Computed values

Q: What does r²SCAN+rVV10 give for TlTaBr$_6$ (space group C2/c, no. 15)?
A: The nearest-neighbour Ta–Br distance is 2.51 Å and the nearest-neighbour Tl–Br distance is 3.34 Å.

Q: What does r2SCAN give for CeMnAl$_2$ (space group Cmcm, no. 63)?
A: The average Bader charge of Ce is 0.90 e, the average Bader charge of Mn is -1.49 e and the average Bader charge of Al is 0.29 e.

Q: What does r2SCAN give for La$_4$ScZn$_5$ (space group P4/mmm, no. 123)?
A: The La 5d electron count per atom (filled states) is 2.7, the centroid of the occupied La 5d PDOS (E$_F$ = 0) is -1.58 eV, the La 4f electron count per atom (filled states) is 0.2, the centroid of the occupied La 4f PDOS (E$_F$ = 0) is -0.97 eV, the Sc 3d electron count per atom (filled states) is 2.0 and the centroid of the occupied Sc 3d PDOS (E$_F$ = 0) is -1.38 eV.

Q: What does r2SCAN give for SrCuOSe (space group P6$_3$mc, no. 186)?
A: The dip position in the reflection spectrum is 520 nm and the minimum reflectance of the dip is 5 %.

Task: estimate the r2SCAN result for Ca$_3$Au$_9$Al$_2$ (space group Immm, no. 71).
Answer: reflectance (λ = 450 nm) 63 %, reflectance (λ = 550 nm) 68 %, reflectance (λ = 633 nm) 68 % and reflectance (λ = 650 nm) 69 %

Q: What does r²SCAN+rVV10 give for ordered Rb$_{1.5}$K$_{0.5}$AgAs (space group Pm, no. 6)?
A: The average atomic basin volume of rubidium from Bader analysis is 29.0 Å3, the average atomic basin volume of potassium from Bader analysis is 23.5 Å3, the average atomic basin volume of silver from Bader analysis is 30.3 Å3 and the average atomic basin volume of arsenic from Bader analysis is 39.7 Å3.

Task: estimate the r2SCAN result for La$_6$Pd$_5$Pt (space group Immm, no. 71).
Answer: unscreened Drude ħω_p 4.98 eV, unscreened plasma energy (minimum over polarisation directions) 4.84 eV, lowest plasmon energy ħω_pl 10.78 eV, total solar absorptance of an opaque surface 45 %, visible transmittance T$_{vis}$ at a film thickness of 10 nm 24 % and spectral extent of optical hyperbolicity 0.00 eV

Task: estimate the r²SCAN+rVV10 result for La$_2$OSe$_2$ (space group Cmc2$_1$, no. 36).
Answer: nearest-neighbour La–O distance 2.36 Å and nearest-neighbour La–Se distance 2.98 Å

Q: What does HSE06 give for Na$_2$AgTcF$_8$ (space group Cmmm, no. 65)?
A: The theoretical electronic band gap is 2.10 eV.

Q: What does r2SCAN give for La$_2$SbS$_5$Br (space group Pnma, no. 62)?
A: The S 3p electron count per atom (filled states) is 4.6, the normalized first moment of the occupied S 3p projected density of states about the VBM is -2.18 eV, the Br 4p electron count per atom (filled states) is 5.4 and the normalized first moment of the occupied Br 4p projected density of states about the VBM is -2.19 eV.

Q: What does r2SCAN give for CmRuCu (space group Imma, no. 74)?
A: The Cm-6d N(E$_F$) in states per eV per Cm atom is 0.45, the Cm-5f N(E$_F$) in states per eV per Cm atom is 0.11, the 4d-projected local density of states at the Fermi level per eV per ruthenium atom is 1.01 and the 3d-projected local density of states at the Fermi level per eV per copper atom is 0.12.

Task: estimate the r2SCAN result for Zr3NiRhPtAl3 (space group P-6).
Answer: 4d-projected local density of states at the Fermi level per eV per zirconium atom 0.57, 3d-projected local density of states at the Fermi level per eV per nickel atom 0.30, 4d-projected local density of states at the Fermi level per eV per rhodium atom 0.32, 5d-projected local density of states at the Fermi level per eV per platinum atom 0.23 and 3p-projected local density of states at the Fermi level per eV per aluminum atom 0.31

Task: estimate the r²SCAN+rVV10 result for RbLaI$_4$ (space group C2/c, no. 15).
Answer: Rb 4p electron count per atom (filled states) 6.0, normalized first moment of the occupied Rb 4p projected density of states about the VBM -9.79 eV, La 5d electron count per atom (filled states) 1.7, La 4f electron count per atom (filled states) 0.2, normalized first moment of the occupied La 4f projected density of states about the VBM -0.70 eV and I 5p electron count per atom (filled states) 5.4

Q: What does r2SCAN give for LaMg$_8$ (space group I4/mmm, no. 139)?
A: The ω$_p$ is 4.08 eV, the rms electron group velocity at E$_F$ is 7.47 ×10⁵ m/s, the product of resistivity and mean free path is 24.2 ×10⁻¹⁶ Ω m², the min. plasma freq. is 3.48 eV, the maximum plasma energy ħω_p is 5.08 eV and the ρλ product along the best axis is 15.5 ×10⁻¹⁶ Ω m².

Task: estimate the r²SCAN with spin–orbit coupling result for TlAcTe$_2$ (space group R-3m, no. 166).
Answer: valence-band spin splitting 0.00 meV, valence-band linear Rashba/Dresselhaus spin-splitting coefficient 0.00 eV Å, CB spin splitting 0.00 meV and linear spin-splitting coefficient of the conduction band 0.00 eV Å

Task: estimate the r2SCAN result for the 99Ru Mössbauer spectrum of YNiRu2C (space group P4/mmm).
Answer: Ru Mössbauer isomer shift with respect to ruthenium metal -0.35 mm/s, nuclear quadrupole coupling constant of ruthenium 0.58 mm/s, principal EFG component V$_{zz}$ at the Ru site 7.48 ×10²¹ V/m² and EFG asymmetry (Ru) 0.42

Q: What does r²SCAN+rVV10 give for La$_2$MnSb$_4$ (space group P-4m2, no. 115)?
A: The nearest-neighbour Mn–Sb distance is 2.67 Å, the nearest-neighbour spacing d(Sb–Sb) is 3.13 Å and the nearest-neighbour La–Sb distance is 3.33 Å.

Q: What does r2SCAN give for Mn2Co2NiRhAl2 (space group P-4m2)?
A: The CIELAB lightness is 77, the colour parameter a* is -3, the CIELAB b* is 5 and the C* (CIELAB color) is 6.

Task: estimate the r²SCAN+rVV10 result for Y$_3$RuBr$_3$ (space group P2$_1$/m, no. 11).
Answer: average Bader charge of Y 1.61 e, average Bader charge of Ru -2.41 e and average Bader charge of Br -0.81 e

Task: estimate the r2SCAN result for MnIrPd$_6$ (space group Fm-3m, no. 225).
Answer: largest magnetic moment from the spin density integrated over an atomic sphere 4.27 μB

Task: estimate the r2SCAN result for La$_2$Co$_4$InGe$_3$ (space group P-4m2, no. 115).
Answer: average atomic basin volume of lanthanum from Bader analysis 21.3 Å3, average atomic basin volume of cobalt from Bader analysis 15.3 Å3, average atomic basin volume of indium from Bader analysis 20.4 Å3 and average atomic basin volume of germanium from Bader analysis 19.9 Å3

Task: estimate the r2SCAN result for PdPtCu (space group I4mm).
Answer: compression modulus 205 GPa

Q: What does r2SCAN give for Mg$_2$Ni$_3$Ga$_2$ (space group R-3m, no. 166)?
A: The modulus of rigidity (G) is 43.8 GPa, the Young modulus is 115 GPa, the Poisson's ratio σ is 0.32, the density is 6.14 g/cm3, the bulk modulus −V(∂P/∂V) is 105 GPa and the universal anisotropy index A^U is 0.90.

Q: What does GW (G0W0@r²SCAN) give for YWN$_3$ (space group P2$_1$/m, no. 11)?
A: The theoretical minimum vertical gap between the valence and conduction bands is 2.51 eV, the quasiparticle residue at the top of the valence band is 0.75, the QP weight at the CBM is 0.78, the theoretical fundamental gap including spin–orbit effects is 2.51 eV and the theoretical min. direct gap (incl. SOC) is 2.51 eV.